{"compound": "tetragonal NiIrAu", "space_group": "P4/nmm", "method": "r²SCAN", "absolute value of eQV_zz/h at the iridium nucleus [MHz]": 17.8, "Ir NQR frequency ν_NQR (highest line) [MHz]": 8.90, "principal component of the electric field gradient at the gold site [×10²¹ V/m²]": 7.98, "EFG asymmetry parameter η at the Au site": 0.00, "absolute value of eQV_zz/h at the gold nucleus [MHz]": 106, "Au NQR frequency ν_NQR (highest line) [MHz]": 52.8}
{"compound": "tetragonal Sr2Pd4AuSb3", "space_group": "P-4m2", "system": "197Au Mössbauer spectrum", "method": "r²SCAN", "quadrupolar splitting for Au [mm/s]": 1.39, "principal component of the electric field gradient at the gold site [×10²¹ V/m²]": 13.1, "EFG asymmetry parameter η at the Au site": 0.00}
{"compound": "Gd2TiRuO7", "space_group": "Fd-3m", "system": "randomly substituted solid solution", "method": "HSE", "calculated band gap [eV]": 1.94}
{"compound": "Cu2IrCl8", "space_group": "P-1", "method": "r2SCAN+rVV10", "m(Cu) [Bohr magnetons]": 0.63, "m(Ir) [Bohr magnetons]": 0.36}
{"compound": "clinopyroxene MgGeO3", "space_group": "C2/c", "system": "antisite magnesium on the germanium sublattice, in the growth regime where the defect forms most readily", "method": "r2SCAN with HSE06 band edges", "formation energy in the +2 charge state with the Fermi level at the valence band maximum [eV]": 3.73, "formation energy in the +1 charge state with the Fermi level at the valence band maximum [eV]": 3.85, "formation energy in the -1 charge state with the Fermi level at the valence band maximum [eV]": 5.47, "formation energy in the -2 charge state with the Fermi level at the valence band maximum [eV]": 8.13}
{"compound": "LaAuH", "space_group": "P4/nmm", "system": "197Au Mössbauer spectrum", "method": "r²SCAN", "quadrupolar splitting for Au [mm/s]": -0.51, "principal component of the electric field gradient at the gold site [×10²¹ V/m²]": -4.79, "EFG asymmetry parameter η at the Au site": 0.00}
{"compound": "Au(001) on HfC(110) (rock salt structure)", "method": "r2SCAN+rVV10", "work of separation [J m-2]": 3.04, "effective work of adhesion min(W_sep, 2γ_metal) [J m-2]": 2.79, "equilibrium wetting angle θeq [deg]": 0, "interfacial spacing d [angstrom]": 1.28}
{"compound": "tetragonal MoRhPdPt", "space_group": "P4mm", "method": "r²SCAN", "principal component of the electric field gradient at the molybdenum site [×10²¹ V/m²]": 0.96, "absolute value of eQV_zz/h at the molybdenum nucleus [MHz]": 0.513, "Mo NQR frequency ν_NQR (highest line) [MHz]": 0.154}
{"compound": "YAuGa3", "space_group": "I-4m2", "system": "197Au Mössbauer spectrum", "method": "r²SCAN", "quadrupolar splitting for Au [mm/s]": -1.61, "principal component of the electric field gradient at the gold site [×10²¹ V/m²]": -15.2, "EFG asymmetry parameter η at the Au site": 0.00}
{"compound": "orthorhombic Cr3Ni4Rh4", "space_group": "Immm", "method": "r²SCAN", "electron occupation of the 3d subshell per chromium atom": 5.0, "Cr 3d-band center vs. EF (occupied states) [eV]": -2.26, "electron occupation of the 3d subshell per nickel atom": 8.8, "Ni 3d-band center vs. EF (occupied states) [eV]": -2.03, "electron occupation of the 4d subshell per rhodium atom": 8.3, "Rh 4d-band center vs. EF (occupied states) [eV]": -3.01}
{"compound": "hexagonal LaNi2Pt3", "space_group": "P6/mmm", "method": "r2SCAN + spin-orbit coupling", "orbital magnetic moment of nickel with spins along c [Bohr magnetons]": 0.017, "orbital moment μL of Ni for spins parallel to the a axis [Bohr magnetons]": 0.008}
{"compound": "tetragonal VRhAl2", "space_group": "P4/mmm", "method": "r²SCAN", "energy above the hull (EAH) [meV/atom]": 70}
{"compound": "monoclinic IrP4", "space_group": "P21/c", "method": "r²SCAN", "principal component of the electric field gradient at the iridium site [×10²¹ V/m²]": 13.7, "EFG asymmetry parameter η at the Ir site": 0.60, "absolute value of eQV_zz/h at the iridium nucleus [MHz]": 270, "Ir NQR frequency ν_NQR (highest line) [MHz]": 143}
{"compound": "monoclinic Ba2GeO4", "space_group": "P21/c", "system": "substitutional chlorine on the oxygen site, lattice site 4e (0.3, 0.51, 0.07), growth environment where the defect forms most readily", "method": "r2SCAN with HSE06 band edges", "formation energy in the +1 charge state with the Fermi level at the valence band maximum [eV]": -1.23}
{"compound": "O1-LiTiS2", "method": "r²SCAN", "Curie temperature TC [K]": 115, "molecular-field ordering temperature [K]": 275, "magnon bandwidth W [meV]": 450}
{"compound": "hexagonal HfTi4Sn", "space_group": "P6/mmm", "method": "r2SCAN + spin-orbit coupling", "magnetocrystalline anisotropy constant [MJ/m³]": 0.66, "magnetocrystalline anisotropy energy [meV per magnetic atom]": 0.11}
{"compound": "Ba2Ni", "space_group": "C2/m", "method": "r2SCAN+rVV10", "average Bader volume per Ba atom [Å3]": 50.4, "average Bader volume per Ni atom [Å3]": 28.1}
{"compound": "triclinic C18H18N2", "space_group": "P-1", "method": "r2SCAN+rVV10", "average net Bader charge per C atom [e]": 0.09, "average net Bader charge per H atom [e]": 0.05}
{"compound": "orthorhombic Ag3OsCl8", "space_group": "C222", "system": "189Os Mössbauer spectrum", "method": "r2SCAN+rVV10", "signed quadrupole coupling constant (QCC) of Os [mm/s]": -4.26, "principal component of the electric field gradient at the osmium site [×10²¹ V/m²]": -5.98, "EFG asymmetry parameter η at the Os site": 0.17}
{"compound": "hexagonal BaZnGe", "space_group": "P63/mmc", "system": "n-type carriers", "method": "HSE06 + spin-orbit coupling", "Seebeck coefficient (1e+19 cm⁻³ doping, 900 K) [μV K⁻¹]": -1, "Seebeck coefficient (1e+20 cm⁻³ doping, 900 K) [μV K⁻¹]": -5}
{"compound": "La2CrPdAs2O2", "space_group": "P-4m2", "method": "r²SCAN", "universal elastic anisotropy (AU)": 0.45}
{"compound": "Pmc21 ScAlN2(010) [wurtzite (10-10)] on Ia-3 In2O3(100)", "method": "r2SCAN+rVV10", "work of separation [J m-2]": 1.92, "interface dipole Δ [eV]": -2.50}
{"compound": "rhombohedral La2(C3H2O6)3·6H2O", "space_group": "R32", "method": "r2SCAN+rVV10", "√⟨u²⟩ per Cartesian component for La at 298 K [angstrom]": 0.095, "√⟨u²⟩ per Cartesian component for H at 298 K [angstrom]": 0.189, "√⟨u²⟩ per Cartesian component for C at 298 K [angstrom]": 0.113, "√⟨u²⟩ per Cartesian component for O at 298 K [angstrom]": 0.157}
{"compound": "orthorhombic EuIrIn4", "space_group": "Cmcm", "method": "r²SCAN", "absolute value of eQV_zz/h at the iridium nucleus [MHz]": 145, "Ir NQR frequency ν_NQR (highest line) [MHz]": 82.3}